formula & system & functional & remark & result \\
\hline
an As dangling bond (backed by one As, one Ga and one In) near the interface of Al2O3 on As-terminated In0.5Ga0.5As(001) & 1.3 Å into the In0.5Ga0.5As from interface 1, the upper As-terminated (001) face of In0.5Ga0.5As against Al2O3, total charge 0, reaction: As-H + HF → As-F + H2 & r2SCAN+rVV10 & one path at one site in one model; an end point may not be fully relaxed; more than one step, with one saddle converged; not checked against measurements & E$_{TS}$ − [E(neutral passivated site) + E(HF, gas)] 1.05 eV \\
Si$_{4}$O$_{5}$N$_{2}$ on a Si(001) substrate & Si dangling bond (backed by three Si, a centre of the Pb family) near the interface, 0.9 Å into the Si from interface 1, total charge 0, reaction: Si-H + HF → Si-F + H2 & RPBE & one path at one site in one model; not checked against measurements & E$_{TS}$ − [E(neutral passivated site) + E(HF, gas)] 2.32 eV; E$_{final}$ − [E(isolated neutral passivated site) + E(HF, gas)] 0.53 eV; reaction energy referenced to isolated reactants, with the products fully separated -0.44 eV \\